Calculated properties

With harmonic transition-state theory on r²SCAN+rVV10//rev-vdW-DF2, we obtain for the RuH(PF2)(PF3)2* fragmentation step giving RuH(PF2)(PF3)* + PF3* on an Ru(0001) slab (remark: the same calculation in rev-vdW-DF2 missed its lab check on barriers; an earlier saddle may be higher) a log10(k_1/s⁻¹), forward step, T = 200 °C of 7.3, a log10(k_1/s⁻¹), forward step, T = 300 °C of 8.2, a log10(k_1/s⁻¹), forward step, T = 400 °C of 8.9 and a log₁₀(k_−1/s⁻¹), reverse step, per site with θ = 1 for each reacting adsorbate, T = 300 °C of 6.9. With harmonic transition-state theory on rev-vdW-DF2, we obtain for CCHCHCHCHC(ads) → CCHCHCHCC(ads) + H(ads) on the Ir(111) surface (remark: this method missed its lab check on barriers) a log10(k_1/s⁻¹), forward step, T = 200 °C of -1.3, a log10(k_1/s⁻¹), forward step, T = 300 °C of 1.4, a log10(k_1/s⁻¹), forward step, T = 400 °C of 3.4 and a log₁₀(k_−1/s⁻¹), reverse step, per site with θ = 1 for each reacting adsorbate, T = 300 °C of 3.5. With harmonic transition-state theory on r²SCAN+rVV10//rev-vdW-DF2, we obtain for the reaction Ti(N(CH3)2)2(Cp)* → Ti(N(CH3)2)2* + (Cp)* on Si-terminated C49-TiSi2(021) (axes a < c < b) (remark: the same calculation in rev-vdW-DF2 missed its lab check on barriers; only an estimate, as no saddle converged) a log10(k_1/s⁻¹), forward step, T = 200 °C of -2.6, a log10(k_1/s⁻¹), forward step, T = 300 °C of 0.1, a log10(k_1/s⁻¹), forward step, T = 400 °C of 2.1 and a log₁₀(k_−1/s⁻¹), reverse step, per site with θ = 1 for each reacting adsorbate, T = 300 °C of 0.9. Calculations on the reaction Al(N(CH3)2)* → Al* + N(CH3)2* on Al-terminated θ-CuAl2(001) with harmonic transition-state theory on rev-vdW-DF2 (remark: this method missed its lab check on barriers) yield a log10(k_1/s⁻¹), forward step, T = 200 °C of 7.4, a log10(k_1/s⁻¹), forward step, T = 300 °C of 8.4, a log10(k_1/s⁻¹), forward step, T = 400 °C of 9.2 and a log₁₀(k_−1/s⁻¹), reverse step, per site with θ = 1 for each reacting adsorbate, T = 300 °C of 7.4. Calculations on SiF4(ads) → SiF3(ads) + F(ads) on Mo(321) at a Si precoverage of 16.2 nm⁻² (1.11 nm² cell) with harmonic transition-state theory on r²SCAN+rVV10//rev-vdW-DF2 (remark: the same calculation in rev-vdW-DF2 missed its lab check on clean surfaces' barriers) yield a log10(k_1/s⁻¹), forward step, T = 200 °C of -0.5, a log10(k_1/s⁻¹), forward step, T = 300 °C of 1.7, a log10(k_1/s⁻¹), forward step, T = 400 °C of 3.2 and a common logarithm of the reaction probability per molecule striking the surface from the gas at 300 °C of -10.9. Calculations on the formation of Mo(NH)(PF3)* and H* from Mo(NH2)(PF3)* on the Mo/N-terminated β-Mo2N(001) slab with harmonic transition-state theory on optB88-vdW//rev-vdW-DF2 (remark: the same calculation in rev-vdW-DF2 missed its lab check on barriers) yield a log10(k_1/s⁻¹), forward step, T = 200 °C of 2.2, a log10(k_1/s⁻¹), forward step, T = 300 °C of 4.1, a log10(k_1/s⁻¹), forward step, T = 400 °C of 5.4 and a log₁₀(k_−1/s⁻¹), reverse step, per site with θ = 1 for each reacting adsorbate, T = 300 °C of 2.0. Calculations on the elementary step *SiH2OC(CH3)(CHC(CH3)(O)) → *acac + *SiH2 over RuSi(110) (CsCl-type, Ru/Si-terminated) (acac: acetylacetonate) with harmonic transition-state theory on rev-vdW-DF2 (remark: this method missed its lab check on barriers) yield a log10(k_1/s⁻¹), forward step, T = 200 °C of 3.2, a log10(k_1/s⁻¹), forward step, T = 300 °C of 5.1, a log10(k_1/s⁻¹), forward step, T = 400 °C of 6.4 and a log₁₀(k_−1/s⁻¹), reverse step, per site with θ = 1 for each reacting adsorbate, T = 300 °C of 9.5. Calculations on SiHCl3(ads) → SiCl3(ads) + H(ads) on the Ni(111) surface with harmonic transition-state theory on rev-vdW-DF2 (remark: this method missed its lab check on barriers; the path may rise further; it probably has a faster way to split; only an estimate, as no saddle converged; further bonds break past the saddle) yield a log10(k_1/s⁻¹), forward step, T = 200 °C of 9.7, a log10(k_1/s⁻¹), forward step, T = 300 °C of 10.1, a log10(k_1/s⁻¹), forward step, T = 400 °C of 10.4, a log₁₀(k_−1/s⁻¹), reverse step, per site with θ = 1 for each reacting adsorbate, T = 300 °C of -3.2 and a common logarithm of the reaction probability per molecule striking the surface from the gas at 300 °C of -2.4.